- Al3In2BN6 (space group P1, #1): DFT (PBEsol) volumetric mass density 5.154 g/cm³, mean nearest-neighbour distance 1.808 angstrom, a 5.038 angstrom, cell parameter along the b axis 5.460 angstrom, unit-cell edge length c 5.473 angstrom, average distance d_avg from In to the 4 nearest atoms 2.172 angstrom